DFT results

gas-phase dissociation Se(vinyl)Cl → SeCl + C2H3 by r2SCAN-D4//ωB97X-D3(BJ) (remark: not checked against measurements) => energy required to break the bond at T = 0 K 2.90 eV
gas-phase bond cleavage of CF3CF=CH2 giving CF3CCH2 + F, parent molecule: 2,3,3,3-tetrafluoropropene by PBE0-D3(BJ)//ωB97X-D3(BJ) (remark: not checked against measurements) => energy required to break the bond at T = 0 K 5.18 eV
gas-phase dissociation PdCp(NH2) → PdCp + NH2 by PBE0-D3(BJ)//ωB97X-D3(BJ) (remark: not checked against measurements; a structure keeps a stray imaginary mode) => energy required to break the bond at T = 0 K 2.24 eV
CoH2Cl → CoH2 + Cl (gas phase) by B2GP-PLYP-D3(BJ)//ωB97X-D3(BJ) (remark: not checked against measurements; a ground state's spin is unsure; a species has a lower, rearranged form) => energy required to break the bond at T = 0 K 2.48 eV
the gas-phase dissociation Ir(SiH3)(CO) → Ir(SiH3) + CO by r2SCAN-D4//ωB97X-D3(BJ) (remark: not checked against measurements; includes a large, rough spin-orbit shift) => energy required to break the bond at T = 0 K 2.85 eV
gas-phase dissociation SiH3Me → SiH2Me + H by PBE0-D3(BJ)//ωB97X-D3(BJ) (remark: not checked against measurements) => energy required to break the bond at T = 0 K 3.73 eV
ZrOCl → ZrCl + O (gas phase) by ωB97M-V//ωB97X-D3(BJ) (remark: not checked against measurements; a ground state's spin is unsure) => energy required to break the bond at T = 0 K 7.78 eV
gas-phase bond fission CH2FCH2F → 2 CH2F, parent molecule: 1,2-difluoroethane by r2SCAN-D4//ωB97X-D3(BJ) (remark: not checked against measurements) => energy required to break the bond at T = 0 K 3.58 eV